Simulation summary

formula, space group, measured, functional, result
trigonal Ag2ZrCl6, "P-31m, No. 162", -, r2SCAN+rVV10, theoretical density 4.02 g/cm3; energy relative to competing phases -4 meV atom⁻¹; cohesive energy 3.75 eV/atom
cubic IrAl3, "Pm-3n, No. 223", -, r2SCAN, theoretical density 7.88 g/cm3; energy relative to competing phases 70 meV atom⁻¹; density of states at the Fermi energy 0.14 per eV per atom
monoclinic RaThTe4, "P21, No. 4", -, r2SCAN+rVV10, theoretical density 7.70 g/cm3; energy relative to competing phases -13 meV atom⁻¹; cohesive energy 4.45 eV/atom
hexagonal Li6SiAs, "P-6m2, No. 187", -, r2SCAN+rVV10, theoretical density 1.85 g/cm3; cohesive energy 2.68 eV/atom; density of states at the Fermi energy 0.25 per eV per atom
tetragonal CaN2, "I4/mmm, No. 139", -, r2SCAN, theoretical density 2.98 g/cm3
BaSn(PO4)2, C2/m, "density = 4.369 g/cm³ (single crystal, 298 K, X-ray density, single-crystal X-ray diffraction)", r2SCAN, theoretical density 4.34 g/cm3; energy relative to competing phases -29 meV atom⁻¹; cohesive energy 5.49 eV/atom
rhombohedral TlLaSe2, "R-3m, No. 166", -, r2SCAN+rVV10, theoretical density 6.57 g/cm3; energy relative to competing phases -4 meV atom⁻¹; cohesive energy 4.64 eV/atom
PuNi3-type YIr3, -, -, r2SCAN, theoretical density 15.75 g/cm3; energy relative to competing phases 12 meV atom⁻¹; cohesive energy 7.02 eV/atom; density of states at the Fermi energy 0.91 per eV per atom
orthorhombic NH4NO3, "Cmm2, No. 35", "NH4NO3 (nitrammite, Pmmn): density = 1.72 g/cm³", optB86b-vdW, theoretical density 1.66 g/cm3; energy relative to competing phases 226 meV atom⁻¹
hexagonal Ti2ReC3, "P63/mmc, No. 194", -, r2SCAN, theoretical density 8.81 g/cm3; cohesive energy 7.20 eV/atom; density of states at the Fermi energy 0.354 per eV per atom
rhombohedral CsPbF3, "R3m, No. 160", CsPbF3 (Pm-3m): density = 6 g/cm³, r2SCAN+rVV10, theoretical density 6.04 g/cm3; energy relative to competing phases 17 meV atom⁻¹; cohesive energy 4.04 eV/atom
HfNbB3, Cmcm, -, r2SCAN+rVV10, theoretical density 9.67 g/cm3; energy relative to competing phases 13 meV atom⁻¹; cohesive energy 7.46 eV/atom; density of states at the Fermi energy 0.14 per eV per atom
tetragonal Ti2Nb3, "I4/mmm, No. 139", -, r2SCAN, theoretical density 7.10 g/cm3; density of states at the Fermi energy 1.92 per eV per atom
orthorhombic MoOClF, "Immm, No. 71", -, r2SCAN+rVV10, theoretical density 4.13 g/cm3; energy relative to competing phases 88 meV atom⁻¹; cohesive energy 4.71 eV/atom; density of states at the Fermi energy 0.29 per eV per atom
monoclinic HgCdO2, "C2/m, No. 12", -, optB86b-vdW, theoretical density 8.86 g/cm3; energy relative to competing phases -13 meV atom⁻¹
monoclinic Li2PtO3, "C2/m, No. 12", -, r2SCAN, theoretical density 7.67 g/cm3; energy relative to competing phases -78 meV atom⁻¹; cohesive energy 4.39 eV/atom
Bi2GeI2, R-3m, -, r2SCAN+rVV10, theoretical density 6.70 g/cm3; energy relative to competing phases 129 meV atom⁻¹; cohesive energy 2.56 eV/atom
orthorhombic CaCoSi2, "Cmcm, No. 63", -, PBEsol, theoretical density 3.96 g/cm3; density of states at the Fermi energy 0.57 per eV per atom
orthorhombic CsAcZr2O6, "Pmma, No. 51", -, r2SCAN, theoretical density 7.14 g/cm3; cohesive energy 6.72 eV/atom
Ti3AuO, Pm-3m, -, r2SCAN, theoretical density 8.50 g/cm3; energy relative to competing phases -41 meV atom⁻¹; cohesive energy 5.48 eV/atom; density of states at the Fermi energy 0.65 per eV per atom
trigonal AgScMo2O8, "P-3m1, No. 164", -, r2SCAN, theoretical density 4.20 g/cm3; energy relative to competing phases 24 meV atom⁻¹; cohesive energy 5.66 eV/atom
La2Y2OsBr4, C2/c, -, r2SCAN, theoretical density 5.67 g/cm3; energy relative to competing phases 33 meV atom⁻¹; cohesive energy 4.76 eV/atom
SrZnSb2, P4/nmm, -, PBEsol, theoretical density 6.18 g/cm3; density of states at the Fermi energy 0.15 per eV per atom
rhombohedral BaSr2Au, "R-3m, No. 166", -, r2SCAN, theoretical density 4.38 g/cm3; cohesive energy 2.66 eV/atom
rhombohedral KNaCa2Cl6, "R3, No. 146", -, r2SCAN, theoretical density 2.09 g/cm3; energy relative to competing phases 19 meV atom⁻¹; cohesive energy 3.90 eV/atom
cubic LiMg2Si, "Fm-3m, No. 225", -, r2SCAN, theoretical density 1.95 g/cm3; energy relative to competing phases 191 meV atom⁻¹; cohesive energy 2.44 eV/atom; density of states at the Fermi energy 0.46 per eV per atom
LiPdAl2, Fm-3m, -, r2SCAN, theoretical density 4.96 g/cm3; energy relative to competing phases -23 meV atom⁻¹; density of states at the Fermi energy 0.22 per eV per atom
rhombohedral PdTe, "R-3m, No. 166", "PdTe (P63/mmc): cohesive energy = 626 kJ/mol (heats of formation); PdTe (kotulskite, nickeline type, P63/mmc): density = 9.18 g/cm³", r2SCAN+rVV10, theoretical density 8.58 g/cm3; energy relative to competing phases 72 meV atom⁻¹; cohesive energy 3.78 eV/atom; density of states at the Fermi energy 0.49 per eV per atom
orthorhombic KBeScTe3, "Cmcm, No. 63", -, r2SCAN, theoretical density 4.36 g/cm3; energy relative to competing phases 19 meV atom⁻¹; cohesive energy 3.71 eV/atom
hexagonal BaCaNH, "P63mc, No. 186", -, r2SCAN+rVV10, theoretical density 4.23 g/cm3; energy relative to competing phases 34 meV atom⁻¹; cohesive energy 3.72 eV/atom
α-Li3Sb, -, "density = 2.98 g/cm³ (α, X-ray density)", r2SCAN+D4, theoretical density 3.20 g/cm3; energy relative to competing phases 133 meV atom⁻¹; density of states at the Fermi energy 0.10 per eV per atom
milotaite (PdSbSe), -, "density = 8.09 g/cm³ (milotaite, calculated from X-ray cell)", r2SCAN, theoretical density 7.82 g/cm3; energy relative to competing phases -71 meV atom⁻¹; cohesive energy 3.50 eV/atom; density of states at the Fermi energy 0.42 per eV per atom